Within r2SCAN, an O vacancy near the interface of SiO₂ on Si-strained Si₀.₇₅Ge₀.₂₅(110) (0.1 Å into the Si0.75Ge0.25 from interface 1, total charge 0, reaction: Si-Si + H2O → Si-OH + H-Si) (remark: one path at one site in one model; an end point may not be fully relaxed; not checked against measurements) is found to have an EIS relative to neutral site + H₂O(g) of -0.12 eV, an ETS relative to neutral site + H₂O(g) of 1.41 eV and an energy change from the isolated neutral site and gaseous H₂O to the final state of -0.62 eV.